Mg₂SnPBr₃ (No. 129) by r²SCAN+rVV10 => crystallographic density D_x 3.79 g cm⁻³, energy above the convex hull of competing phases 306 meV per atom, cohesive energy E_c 3.07 eV/atom, electronic density of states at the Fermi level N(E_F) 0.28 per eV per atom
intermetallic CoSn₂ (No. 140) by r2SCAN => crystallographic density D_x 9.04 g cm⁻³, cohesive energy E_c 3.64 eV/atom, electronic density of states at the Fermi level N(E_F) 0.294 per eV per atom
intermetallic Ti₃Nb₂Mn₅ (No. 166), no spin by r2SCAN => crystallographic density D_x 7.33 g cm⁻³, cohesive energy E_c 4.28 eV/atom, electronic density of states at the Fermi level N(E_F) 0.934 per eV per atom
cadmium bromide (Cd₁₇Br₃₂) (No. 148) by r²SCAN+rVV10 => crystallographic density D_x 5.53 g cm⁻³, energy above the convex hull of competing phases 143 meV per atom, cohesive energy E_c 2.31 eV/atom
strontium yttrium tin nitride (Sr₂YSnN₃) (No. 11) by r2SCAN => crystallographic density D_x 5.22 g cm⁻³, energy above the convex hull of competing phases 103 meV per atom, cohesive energy E_c 4.59 eV/atom
LaCrO3 (Imma) by r²SCAN+U => crystallographic density D_x 6.75 g cm⁻³, energy above the convex hull of competing phases -125 meV per atom [measured: LaCrO3 (perovskite, Pnma): density = 6.74 g/cm³]
CrCoIrPdPtZn₃ (No. 51) by r2SCAN => crystallographic density D_x 12.45 g cm⁻³, energy above the convex hull of competing phases 51 meV per atom, cohesive energy E_c 4.04 eV/atom, electronic density of states at the Fermi level N(E_F) 0.30 per eV per atom
In₂Ge₂Te (No. 141) by r²SCAN+rVV10 => crystallographic density D_x 5.48 g cm⁻³, energy above the convex hull of competing phases 74 meV per atom, cohesive energy E_c 3.29 eV/atom, electronic density of states at the Fermi level N(E_F) 0.17 per eV per atom
beryllium manganese iron oxide (BeMnFeO₄) (No. 62) by r²SCAN+U => crystallographic density D_x 4.61 g cm⁻³, energy above the convex hull of competing phases 31 meV per atom
ordered GeSe₀.₈S₀.₂ (No. 12) by HSE06+D3 => crystallographic density D_x 5.31 g cm⁻³
gold iridium oxide (AuIrO₄) (No. 10) by r2SCAN => crystallographic density D_x 9.71 g cm⁻³, energy above the convex hull of competing phases 105 meV per atom, cohesive energy E_c 4.08 eV/atom, electronic density of states at the Fermi level N(E_F) 0.39 per eV per atom
bismuth iron oxide (Bi₂Fe₃O₇) (No. 4) by r²SCAN+rVV10 => crystallographic density D_x 7.12 g cm⁻³, cohesive energy E_c 4.76 eV/atom
L10 TaIr by r²SCAN+rVV10 => crystallographic density D_x 19.74 g cm⁻³, cohesive energy E_c 8.62 eV/atom, electronic density of states at the Fermi level N(E_F) 0.671 per eV per atom
Zr3GeO8 (I-42m) by r2SCAN => crystallographic density D_x 5.97 g cm⁻³, cohesive energy E_c 6.91 eV/atom
calcium palladium carbide (CaPd₅C₃) (No. 147) by r2SCAN => crystallographic density D_x 7.95 g cm⁻³, energy above the convex hull of competing phases 137 meV per atom, cohesive energy E_c 5.16 eV/atom, electronic density of states at the Fermi level N(E_F) 0.55 per eV per atom
PtSnO₄(CO₂) (No. 87) by r²SCAN+rVV10 => crystallographic density D_x 5.39 g cm⁻³, energy above the convex hull of competing phases 91 meV per atom, cohesive energy E_c 5.07 eV/atom
ordered Mg₀.₅Zn₂.₅Ir (No. 123) by r2SCAN => crystallographic density D_x 10.98 g cm⁻³, cohesive energy E_c 3.21 eV/atom, electronic density of states at the Fermi level N(E_F) 0.323 per eV per atom
manganese iron vanadium fluoride (Mn₃FeV₂F₁₂) (No. 35) by r²SCAN+U => crystallographic density D_x 3.96 g cm⁻³, energy above the convex hull of competing phases 3 meV per atom
Ni2IrO5 (P-1) by r²SCAN+U => crystallographic density D_x 7.08 g cm⁻³, energy above the convex hull of competing phases 173 meV per atom, electronic density of states at the Fermi level N(E_F) 0.07 per eV per atom
NaPb3PmO5 (P-1) by r2SCAN => crystallographic density D_x 6.58 g cm⁻³, energy above the convex hull of competing phases 76 meV per atom
tungsten ruthenium silicide (W₂RuSi₃) (No. 28) by r2SCAN => crystallographic density D_x 11.32 g cm⁻³, energy above the convex hull of competing phases 83 meV per atom, cohesive energy E_c 6.33 eV/atom, electronic density of states at the Fermi level N(E_F) 0.27 per eV per atom
CaIrO₃F (No. 194) by r2SCAN => crystallographic density D_x 5.37 g cm⁻³, energy above the convex hull of competing phases 297 meV per atom, cohesive energy E_c 4.93 eV/atom, electronic density of states at the Fermi level N(E_F) 0.36 per eV per atom
strontium beryllium iridium oxide (Sr₂BeIrO₆) (No. 225) by r2SCAN => crystallographic density D_x 7.08 g cm⁻³, energy above the convex hull of competing phases 121 meV per atom, cohesive energy E_c 5.28 eV/atom
GeSe₃S (No. 1) by r²SCAN+rVV10 => crystallographic density D_x 4.38 g cm⁻³, energy above the convex hull of competing phases 125 meV per atom, cohesive energy E_c 3.13 eV/atom
alpha-CrF₄ by r²SCAN+U+rVV10 => crystallographic density D_x 3.57 g cm⁻³, energy above the convex hull of competing phases 10 meV per atom [measured: CrF4 (amorphous): density = 2.89 g/cm³]
ordered Hf₀.₇₅Ti₀.₂₅C (No. 221) by r2SCAN => crystallographic density D_x 10.95 g cm⁻³, energy above the convex hull of competing phases 47 meV per atom, cohesive energy E_c 7.79 eV/atom, electronic density of states at the Fermi level N(E_F) 0.12 per eV per atom
lithium technetium chloride (Li₂TcCl₆) (No. 162) by r2SCAN => crystallographic density D_x 2.92 g cm⁻³, energy above the convex hull of competing phases 71 meV per atom, cohesive energy E_c 3.35 eV/atom
Al2Sn2O5 (P2/c) by r²SCAN+rVV10 => crystallographic density D_x 5.18 g cm⁻³, energy above the convex hull of competing phases 54 meV per atom, cohesive energy E_c 5.65 eV/atom
ruthenium vanadium oxide (RuV₂O₇) (No. 69) by r²SCAN+rVV10 => crystallographic density D_x 3.81 g cm⁻³, energy above the convex hull of competing phases 140 meV per atom, cohesive energy E_c 5.63 eV/atom
Ca3IrO5 (Pnma) by r2SCAN => crystallographic density D_x 5.43 g cm⁻³, energy above the convex hull of competing phases 74 meV per atom, cohesive energy E_c 5.49 eV/atom, electronic density of states at the Fermi level N(E_F) 0.12 per eV per atom
Ba₂La₂Ti₄H₃O₉ (No. 194) by r2SCAN => crystallographic density D_x 5.84 g cm⁻³, energy above the convex hull of competing phases 74 meV per atom, cohesive energy E_c 5.87 eV/atom, electronic density of states at the Fermi level N(E_F) 0.24 per eV per atom
Mn2AlGe2 (C2/m), no spin by r2SCAN => crystallographic density D_x 6.74 g cm⁻³, cohesive energy E_c 3.27 eV/atom, electronic density of states at the Fermi level N(E_F) 0.62 per eV per atom